Calculated properties

Within phonons at Γ and the response to a field (r2SCAN+rVV10), ordered In₀.₅Al₀.₅Sb (I-42d) (temperature: 300, bands: hse06, carriers: holes, doping: 19) is found to have an εs (AMSET input) of 13.8 and an effective polar optical phonon energy of 24 meV.
Sr₄Sb₂Te (I-42d) (temperature: 300, bands: hse06, carriers: electrons, doping: 19) was studied in phonons at Γ and the response to a field (r2SCAN+rVV10), where its εs (AMSET input) equals 15.8 and its effective polar optical phonon energy equals 18 meV.
MgSb₂Te₂Se₂ (R-3m) (temperature: 600, bands: hse06, carriers: electrons, doping: 19) was studied in phonons at Γ and the response to a field (r2SCAN+rVV10), where its εs (AMSET input) equals 69.1 and its effective polar optical phonon energy equals 21 meV.
Within phonons at Γ and the response to a field (r2SCAN+rVV10), HgS (C2/c) (temperature: 900, bands: hse06, carriers: electrons, doping: 19) is found to have an εs (AMSET input) of 30.0 and an effective polar optical phonon energy of 14 meV.
Within phonons at Γ and the response to a field (r2SCAN), Pd₃SnO₈ (P2) is found to have an εs (AMSET input) of 16.4 and an effective polar optical phonon energy of 54 meV.
In₄S₃ (Pnnm) (temperature: 600, bands: hse06, carriers: holes, doping: 19) was studied in phonons at Γ and the response to a field (r2SCAN+rVV10), where its εs (AMSET input) equals 24.9 and its effective polar optical phonon energy equals 21 meV.
LiHg2InTe4 (I-4) (temperature: 600, bands: hse06, carriers: holes, doping: 19) was studied in phonons at Γ and the response to a field (r2SCAN), where its εs (AMSET input) equals 15.4 and its effective polar optical phonon energy equals 12 meV.
Within phonons at Γ and the response to a field (r2SCAN+rVV10), Cu₂CdSiTe₂Se₂ (Fmm2) is found to have an εs (AMSET input) of 12.2 and an effective polar optical phonon energy of 20 meV.
Within phonons at Γ and the response to a field (r2SCAN+rVV10), ordered Tl₂SiTe₂.₅Se₀.₅ (P-1) is found to have an εs (AMSET input) of 22.6 and an effective polar optical phonon energy of 10 meV.
ZnAl₂SnSb₄ (I-42m) (temperature: 600, bands: hse06, carriers: holes, doping: 19) was studied in phonons at Γ and the response to a field (r2SCAN), where its εs (AMSET input) equals 14.3 and its effective polar optical phonon energy equals 29 meV.
Within phonons at Γ and the response to a field (r2SCAN), CsSn₂GeSb₃ (Pnma) (temperature: 900, bands: hse06, carriers: electrons, doping: 19) is found to have an εs (AMSET input) of 16.1 and an effective polar optical phonon energy of 9 meV.
As₂Te₃ (arsenic(III) telluride) (Pnn2) (temperature: 300, bands: hse06, carriers: holes, doping: 19) was studied in phonons at Γ and the response to a field (r2SCAN+rVV10), where its εs (AMSET input) equals 19.4 and its effective polar optical phonon energy equals 13 meV.
Within phonons at Γ and the response to a field (r2SCAN+rVV10), LaY₃Rh₃PtSbTe₃ (R3m) (temperature: 600, bands: hse06, carriers: holes, doping: 19) is found to have an εs (AMSET input) of 20.8 and an effective polar optical phonon energy of 21 meV.
AgScSe₂ (P-3m1) was studied in phonons at Γ and the response to a field (r2SCAN), where its εs (AMSET input) equals 23.4 and its effective polar optical phonon energy equals 25 meV.
MgB₄ (magnesium tetraboride) (Pnma) (temperature: 300, bands: hse06, carriers: electrons, doping: 19) was studied in phonons at Γ and the response to a field (r2SCAN), where its εs (AMSET input) equals 21.6 and its effective polar optical phonon energy equals 37 meV.
CuHg2AlTe4 (Pmn21) (temperature: 300, bands: hse06, carriers: electrons, doping: 19) was studied in phonons at Γ and the response to a field (r2SCAN), where its εs (AMSET input) equals 16.0 and its effective polar optical phonon energy equals 12 meV.